Simulation summary

With PET-OMat-S (machine-learned potential), we obtain for Zn₄AuAgNi₆ in I4/mmm, No. 139 (remark: without LO-TO splitting) a maximum zone-center phonon frequency (no LO-TO splitting) of 254 cm-1. Calculations on Al₂Ga₃N₄Sb in Cm, No. 8 with PET-OMat-S (machine-learned potential) (remark: without LO-TO splitting) yield a maximum zone-center phonon frequency (no LO-TO splitting) of 612 cm-1. With MACE-MPA-0 (machine-learned potential), we obtain for Zn₅MgSe₆ in P3m1, No. 156 (remark: without LO-TO splitting) a maximum zone-center phonon frequency (no LO-TO splitting) of 302 cm-1. Calculations on CH₆F₆N₃As in R3̄m, No. 166 (at 3 GPa) with r2SCAN+D3(BJ) (remark: without LO-TO splitting) yield a maximum zone-center phonon frequency (no LO-TO splitting) of 3715 cm-1. Calculations on PbGeAs2 in I-42d with MACE-MPA-0 (machine-learned potential) (remark: doubtful: it relaxed to a cell whose proportions differ from the given one's by over 8%; without LO-TO splitting) yield a maximum zone-center phonon frequency (no LO-TO splitting) of 241 cm-1. With HISS, we obtain for RhCa₈ in Fm3̄m, No. 225 (remark: without LO-TO splitting) a maximum zone-center phonon frequency (no LO-TO splitting) of 208 cm-1. With GAM, we obtain for Al₂NiCo in P4/mmm, No. 123 (remark: without LO-TO splitting) a maximum zone-center phonon frequency (no LO-TO splitting) of 369 cm-1. Calculations on MgAg5Al4 in P4/mmm with DFT (PBEsol) (remark: without LO-TO splitting) yield a maximum zone-center phonon frequency (no LO-TO splitting) of 297 cm-1. Calculations on PdAuSn in F-43m with SevenNet-0 (machine-learned potential) (remark: without LO-TO splitting) yield a maximum zone-center phonon frequency (no LO-TO splitting) of 140 cm-1. Calculations on ScPt2Au in P4/mmm with PET-OMAD-S (machine-learned potential) (remark: without LO-TO splitting) yield a maximum zone-center phonon frequency (no LO-TO splitting) of 218 cm-1. With r2SCAN+D4, we obtain for C8H6Te2 in P21/c (remark: without LO-TO splitting) a maximum zone-center phonon frequency (no LO-TO splitting) of 3218 cm-1. Calculations on Sn₆Cu₃Au₂Co in P3m1, No. 156 with MACE-MPA-0 (machine-learned potential) (remark: without LO-TO splitting) yield a maximum zone-center phonon frequency (no LO-TO splitting) of 203 cm-1. With PET-OMat-S (machine-learned potential), we obtain for NiCo₃Mn₄ in P4/mmm, No. 123 (remark: without LO-TO splitting) a maximum zone-center phonon frequency (no LO-TO splitting) of 291 cm-1. Calculations on TiSiSe in P4/nmm, No. 129 with PET-OMAD-S (machine-learned potential) (remark: without LO-TO splitting) yield a maximum zone-center phonon frequency (no LO-TO splitting) of 405 cm-1. With PET-MAD-S 1.6 (machine-learned potential), we obtain for Zr₆CO₂ in P3̄1m, No. 162 (remark: without LO-TO splitting) a maximum zone-center phonon frequency (no LO-TO splitting) of 512 cm-1. With HSE06+D3(BJ), we obtain for C3H5AuClN in P21/m (at 1 GPa) (remark: without LO-TO splitting) a maximum zone-center phonon frequency (no LO-TO splitting) of 3178 cm-1.